VZrSe$_{4}$ (P2/m), 2D form, 1 layer
functional: HSE06+D3(BJ)
remark: doubtful: it includes the strain energy of another functional's geometry
ΔH$_{f}$: -1.0 eV per atom

AuAg$_{3}$Rb$_{2}$Cs$_{2}$S$_{2}$Se$_{2}$ (P1)
functional: AM05
remark: doubtful: it includes the strain energy of another functional's geometry
ΔH$_{f}$: -0.7 eV per atom

Ir$_{3}$PdCa$_{6}$Sr$_{4}$ (P1)
functional: DFT-LDA
remark: doubtful: it includes the strain energy of another functional's geometry
ΔH$_{f}$: -0.3 eV per atom

Hf7C2N5 (I4/mmm)
functional: PET-OMat-S (machine-learned potential)
ΔH$_{f}$: -1.6 eV per atom

Nb$_{12}$SeS$_{3}$ (Fm$\bar{3}$)
functional: MS-PBEl
remark: doubtful: it includes the strain energy of another functional's geometry
ΔH$_{f}$: -0.1 eV per atom

Co$_{11}$Si$_{5}$ (Pm$\bar{3}$m)
functional: SCAN+rVV10
remark: doubtful: it includes the strain energy of another functional's geometry
ΔH$_{f}$: -0.4 eV per atom

Sr$_{2}$AsCl (R$\bar{3}$m)
functional: MACE-MPA-0 (machine-learned potential)
ΔH$_{f}$: -1.7 eV per atom

Al$_{2}$Sc$_{4}$Lu$_{2}$N (I4/mmm)
functional: GGA-PBEsol
ΔH$_{f}$: -0.7 eV per atom

Sr$_{2}$Cs$_{2}$PAs (P4mm)
functional: GGA-PBEsol
ΔH$_{f}$: -0.8 eV per atom

Pt6Pd2Cu (P-6m2)
functional: MS-B86bl
ΔH$_{f}$: 0.0 eV per atom

HgCdMgS$_{3}$ (Imm2)
functional: DFT-LDA
remark: doubtful: it includes the strain energy of another functional's geometry
ΔH$_{f}$: -0.8 eV per atom

calcium metasilicate-walstromite
functional: HSE
ΔH$_{f}$: -3.2 eV per atom
measured: formation enthalpy = -1631.5 kJ/mol (wollastonite, 298.15 K)

BiAgSb$_{2}$Te$_{4}$ (I4/mmm)
functional: OFR2
remark: doubtful: it includes the strain energy of another functional's geometry
ΔH$_{f}$: 0.0 eV per atom

Al$_{4}$Cu$_{15}$Ag (P4/mmm)
functional: PET-OMat-S (machine-learned potential)
ΔH$_{f}$: -0.1 eV per atom

Al$_{2}$GaPAs$_{2}$ (Immm)
functional: PET-OMAD-S (machine-learned potential)
ΔH$_{f}$: -0.2 eV per atom

GaMg (P$\bar{6}$m2)
functional: vdW-DF2
remark: doubtful: it includes the strain energy of another functional's geometry
ΔH$_{f}$: 0.0 eV per atom
measured: GaMg (I41/a): formation enthalpy = -21.07 kJ/mol (derived from measured fusion and liquid mixing enthalpies, fusion and mixing calorimetry)